{"formula": "a-Ga-Zn-O (cation ratio Ga:Zn = 5:1)", "case": "Ga atom (neighbours O at 1.78, 1.79 and 1.83 Å; H at 1.70 Å; nearest metal Ga at 2.90 Å; 1.7 Å from the defect) at an O vacancy holding one H (charge +1; as H on metal; the missing O was bonded to 2 Ga and 1 Zn; nearest metals Ga at 2.0 Å, Ga at 2.0 Å, Zn at 2.6 Å, Ga at 3.1 Å and Ga at 3.3 Å)", "xc": "HSE06 ΔSCF on r²SCAN geometries", "remark": "not checked against measurements; a learned potential made the glass; without the cell's charged background, about 0.2 eV higher per unit of positive charge", "Ga 2p chemical shift in binding energy, referenced to the average of all Ga sites in the defect-free film [eV]": 0.24}
{"formula": "amorphous Ga2O3 (a-Ga2O3)", "case": "Ga atom (neighbours O at 1.83, 1.84 and 1.87 Å; H at 1.53 Å; nearest metal Ga at 3.01 Å; 1.53 Å from the defect) at interstitial H (charge -1; as H on metal; nearest metals Ga at 1.5 Å, Ga at 2.6 Å, Ga at 2.6 Å, Ga at 2.7 Å and Ga at 3.4 Å)", "xc": "r²SCAN ΔSCF", "remark": "not checked against measurements; a learned potential made the glass; usually not the lowest form at this charge; without the cell's charged background, about 0.2 eV higher per unit of positive charge", "Ga 2p chemical shift in binding energy, referenced to the average of all Ga sites in the defect-free film [eV]": -0.65}
{"formula": "amorphous In-Ga oxide (In:Ga = 1:5)", "case": "Ga atom (with a share of the trapped electrons; neighbours O at 1.87, 1.89 and 1.91 Å; nearest metal In at 2.74 Å; 1.62 Å from the defect) at an O vacancy (charge 0; the missing O was bonded to 1 In and 2 Ga; nearest metals Ga at 1.6 Å, Ga at 2.1 Å, In at 2.2 Å, Ga at 3.0 Å and Ga at 3.3 Å)", "xc": "HSE06 ΔSCF on r²SCAN geometries", "remark": "not checked against measurements; a learned potential made the glass", "Ga 2p chemical shift in binding energy, referenced to the average of all Ga sites in the defect-free film [eV]": -0.33}
{"formula": "amorphous In-Ga oxide (In:Ga = 1:1)", "case": "Ga atom (with a share of the trapped electrons; neighbours O at 1.88, 1.90 and 1.94 Å; nearest metal In at 2.86 Å; 1.31 Å from the defect) at an O vacancy (charge 0; the missing O was bonded to 2 In and 2 Ga; nearest metals Ga at 1.3 Å, In at 1.9 Å, In at 2.2 Å, Ga at 2.6 Å and Ga at 3.6 Å)", "xc": "r²SCAN ΔSCF", "remark": "not checked against measurements; a learned potential made the glass", "Ga 2p chemical shift in binding energy, referenced to the average of all Ga sites in the defect-free film [eV]": -0.89}
{"formula": "amorphous In-Ga-Zn-O (In:Ga:Zn = 1:4:1)", "case": "Ga atom (with a share of the trapped electrons; neighbours O at 1.89, 1.94 and 1.95 Å; nearest metal Ga at 2.60 Å; 2.54 Å from the defect) at interstitial H (charge -1; as a hydroxyl; nearest metals Ga at 2.4 Å, Ga at 2.4 Å, Ga at 2.5 Å, In at 2.6 Å and Ga at 2.8 Å)", "xc": "LAK ΔSCF on r²SCAN geometries", "remark": "not checked against measurements; a learned potential made the glass; metals trap two of the electrons, and in HSE06 such forms are almost never as stable as charge +1; includes a lasting rearrangement of the glass; without the cell's charged background, about 0.2 eV higher per unit of positive charge", "Ga 2p chemical shift in binding energy, referenced to the average of all Ga sites in the defect-free film [eV]": -0.20}
{"formula": "amorphous In-Ga-Zn oxide (In:Ga:Zn = 2:3:1)", "case": "Ga atom (with a share of the trapped electrons; neighbours O at 1.94, 1.97 and 2.03 Å; nearest metal In at 2.80 Å; 4.64 Å from the defect) at interstitial H (charge -1; as a hydroxyl; nearest metals Zn at 2.4 Å, Zn at 2.5 Å, In at 2.6 Å, Ga at 2.9 Å and Ga at 3.3 Å)", "xc": "r²SCAN ΔSCF", "remark": "not checked against measurements; a learned potential made the glass; metals trap two of the electrons, and in HSE06 such forms are almost never as stable as charge +1; includes a lasting rearrangement of the glass; without the cell's charged background, about 0.2 eV higher per unit of positive charge", "Ga 2p chemical shift in binding energy, referenced to the average of all Ga sites in the defect-free film [eV]": 0.11}
{"formula": "slab of GaN with SiO2-covered polar faces", "case": "Ga atom (bonded to 2 O at 1.78 to 1.95 Å and 2 N at 1.92 to 1.93 Å; 2.0 Å from the defect's centre; 0.7 Å into the GaN from the interface at the Ga face (0001) of GaN) at an N vacancy (charge -1; 1.3 Å into the GaN from the interface at the Ga face (0001) of GaN) in a stack", "xc": "PBEsol ΔSCF on HSE06 geometries", "remark": "atoms' shifts narrowly missed their lab check; one small model of the interface; atoms move off their sites", "Ga 2p BE shift vs. the same atom without the defect [eV]": -0.26, "initial-state Ga 2p binding energy shift relative to the same atom in the defect-free structure [eV]": -0.33, "Ga 2p ΔBE, final-state part (with defect minus without, same atom) [eV]": 0.07}